Calculated properties

Within HSE06+SOC, electron transport in tetragonal Ga2TeS4 in No. 87 is found to have a Seebeck coefficient S at T = 600 K and doping concentration 1e+18 cm⁻³ of -667 μV/K, a Seebeck coefficient S at T = 600 K and doping concentration 1e+19 cm⁻³ of -469 μV/K, a Seebeck coefficient S at T = 600 K and doping concentration 1e+20 cm⁻³ of -277 μV/K and a Seebeck coefficient S at T = 600 K and doping concentration 1e+21 cm⁻³ of -111 μV/K.